Simulation summary

crystal & space group & system & method & workfunction [eV] \\
\hline
tetragonal Ga$_{2}$ZnCo$_{3}$(001) surface & P4/mmm, No. 123 & top layer Co, then Ga & r2SCAN meta-GGA & 4.54 \\
orthorhombic CoTiAs(210) surface & Pnma, No. 62 & top layer As, then Ti & r2SCAN meta-GGA & 4.32 \\